{"formula": "glassy Ti0.61W0.18Co0.15Mo0.06", "xc": "DFT (r2SCAN)", "remark": "a learned potential made the glass", "density [g/cm³]": 8.113, "mean coordination": 12.56, "mean bond length [Å]": 2.831, "formation energy [eV/atom]": 0.067}